First-principles data

Q: What does rev-vdW-DF2 give for the band of the umbrella of CH3 bonded to C (one mode per cell) at the reacting site after the step EtSH → SEt* + H* (EtSH dissociates at a bond to H) on bare W(110) (1.1 nm² cell) (remark: such values missed their lab check in r2SCAN+rVV10; the product may have lower forms)?
A: The harmonic wavenumber is 1355 cm-1.

Task: estimate the HSE06 at r²SCAN's lattice result for C on As's site next to interstitial Li in zinc-blende GaAs in F-43m (charge 0, C3v symmetry, local vibrational mode: the highest of 4, mainly a stretch of Ga-C).
Answer: harmonic wavenumber (64-site cell, one k-point) 537 cm-1

Task: estimate the r²SCAN+rVV10 result for the band of the umbrella of CH3 bonded to two Rh (one mode per cell) at the reacting site after the step OMe* → O* + CH3* (earlier: OMe is adsorbed alone) on Rh(111) (clean) (cell area 1.0 nm²) (remark: such values missed their lab check in r2SCAN+rVV10; the product may have lower forms).
Answer: harmonic wavenumber 1271 cm-1 and harmonic wavenumber with D in place of H 952 cm-1

Q: What does rev-vdW-DF2 give for the band of the Si-O stretch of O bonded to Hf and Si (mixed with the Hf-O stretch of O bonded to Hf and Si; one mode per cell) at the reacting site after the step O-HfCl3* + H2Se → O-HfCl2(SeH)* + HCl (earlier: HfCl4 binds at O-H and loses Cl as HCl) on Q³ α-cristobalite SiO2(101) surface (4.9 SiOH nm⁻²) (cell area 1.6 nm²) (remark: such values missed their lab check in r2SCAN+rVV10; the product may have lower forms)?
A: The harmonic wavenumber is 994 cm-1.

Q: What does r²SCAN+rVV10 give for a loss peak (mostly the O-H stretch of weakly hydrogen-bonded OH bonded to two Zn) in the infrared difference spectrum (after less before, reacting groups only, field normal to the surface, 20 cm-1 line width) of the step O-H* + O-MoO2Cl* → (O)2MoO2* + HCl (earlier: MoO2Cl2 binds at O-H and loses Cl as HCl) on amorphous InGaZnO4 slab bearing 6.9 OH per square nanometer of surface (cell area 1.2 nm²) (remark: such values missed their lab check in r2SCAN+rVV10; one small patch, and a learned potential made the glass; the product may have lower forms)?
A: The harmonic wavenumber is 3728 cm-1.

Q: What does PBEsol give for the band of the bend of SiH bonded to Ge and two Si (2 modes per cell) beside the reacting site before the step Si2H6(g) → Si2H5* + H* (at two bonded surface atoms (bare Ge and bare Ge)) on otherwise H-covered Si(110) (1.3 nm² cell)?
A: The harmonic wavenumber (intensity-weighted mean) is 583 cm-1.

Task: estimate the r²SCAN+rVV10 result for the band of the bend of OH bonded to three La (the higher in wavenumber of 2 such; one mode per cell) at the reacting site before the step O-H* + SiMe3(NMe2) → O-SiMe3* + HNMe2 on hydroxylated hexagonal La2O3(0001), with 10.0 OH per nm² (1.2 nm² cell) (remark: such values missed their lab check in r2SCAN+rVV10; one of several forms of this termination).
Answer: harmonic wavenumber 517 cm-1

Task: estimate the rev-vdW-DF2 result for the band of the Ru-O stretch of O bonded to three Ru and Ti (the lower in wavenumber of 2 such; 2 modes per cell) at the reacting site after the step Ti(NMe2)4 → Ti(NMe2)3* + NMe2* on Ru(0001), with a quarter layer of O in hcp hollows (2×2) (cell area 1.0 nm²) (remark: such values missed their lab check in r2SCAN+rVV10; the product may have lower forms).
Answer: harmonic wavenumber (intensity-weighted mean) 417 cm-1

Task: estimate the r²SCAN+rVV10 result for the band of the C-H stretch of CH3 bonded to N (the higher in wavenumber of 2 such; 2 modes per cell) at the reacting site after the step SiMe3(NMe2) → SiMe3* + NMe2* on bare InAs(110) (cell area 1.6 nm²) (remark: the product may have lower forms).
Answer: harmonic wavenumber (intensity-weighted mean) 2939 cm-1, anharmonic wavenumber (Morse estimate) 2807 cm-1 and harmonic wavenumber with D in place of H 2171 cm-1

Task: estimate the r2SCAN result for Mg on Si's site next to interstitial F in 4H-SiC in P63mc (4H polytype, charge +1, C1 but nearly Cs symmetry, local vibrational mode: the highest of 5, mostly of atoms other than the defect's F and Mg, in a phonon gap) (remark: its lab check passed, but had no case like this; the ground state's spin is unsure).
Answer: harmonic wavenumber 699 cm-1 and harmonic wavenumber (¹³C in place of ¹²C at a C 2.23 Å from the defect's Mg) 680 cm-1

Q: What does PBEsol give for the band of the twist of NH2 bonded to two Mo (one mode per cell) at the reacting site before the step NH2* → NH* + H* (earlier: NH2 is adsorbed alone) on Mo(110) (clean) (cell area 1.1 nm²) (remark: such values missed their lab check in r2SCAN+rVV10)?
A: The harmonic wavenumber is 622 cm-1.

Task: estimate the r²SCAN+rVV10 result for the band of the bend of CH bonded to two C and Ru (the 6th highest in wavenumber of 6 such; 5 modes per cell) at the reacting site after the step O-H* + RuCp2 → O-Ru(C5H5)* + CpH on HfO2(-111) (monoclinic, hydroxylated, terminal OH 2.3/nm², bridging OH 2.3/nm²) (cell area 1.3 nm²) (remark: such values missed their lab check in r2SCAN+rVV10; the product may have lower forms).
Answer: harmonic wavenumber (intensity-weighted mean) 854 cm-1 and harmonic wavenumber with D in place of H 684 cm-1

Q: What does r2SCAN give for the Al-Mg pair (AlZn–MgZn) in zinc oxide ZnO (charge +1, Cs symmetry, local vibrational mode: the 6th highest of 9, in a phonon gap) (remark: its lab check passed, but had no case like this)?
A: The harmonic wavenumber is 314 cm-1 and the harmonic wavenumber (²⁶Mg in place of ²⁴Mg at the defect's Mg) is 310 cm-1.

Q: What does r2SCAN give for the B-O pair (B_Ge–O_i) in Ge (at the measured lattice, charge -1, C1 but nearly Cs symmetry, local vibrational mode: the 2nd highest of 5, shared by the defect's O and B)?
A: The harmonic wavenumber is 593 cm-1, the harmonic wavenumber (64-site cell, one k-point) is 584 cm-1, the harmonic wavenumber (¹⁰B in place of ¹¹B at the defect's B) is 604 cm-1 and the harmonic wavenumber (¹⁸O in place of ¹⁶O at the defect's O) is 578 cm-1.

Task: estimate the r2SCAN result for the N-Si pair (NO–SiY) in cubic O3Y2 in Ia-3, #206 (charge +2, C1 symmetry, local vibrational mode: the highest of 5, shared by the defect's Si and N) (remark: its lab check passed, but had no case like this).
Answer: harmonic wavenumber 870 cm-1, harmonic wavenumber (³⁰Si in place of ²⁸Si at the defect's Si) 861 cm-1, harmonic wavenumber (¹⁵N in place of ¹⁴N at the defect's N) 854 cm-1 and harmonic wavenumber (¹⁸O in place of ¹⁶O at an O 1.67 Å from the defect's Si) 869 cm-1

Q: What does r²SCAN+rVV10 give for the band of the antisymmetric N-H stretch of hydrogen-bonded NH2 bonded to Si (2 modes per cell) at the reacting site before the step N-H* + SiMe3(NMe2) → N-SiMe3* + HNMe2 on β-Si3N4(10-10) with surface densities of 4.5 nm⁻² for NH2 and 4.5 nm⁻² for NH (cell area 1.3 nm²) (remark: such values missed their lab check in r2SCAN+rVV10)?
A: The harmonic wavenumber (intensity-weighted mean) is 3532 cm-1 and the harmonic wavenumber with D in place of H is 2598 cm-1.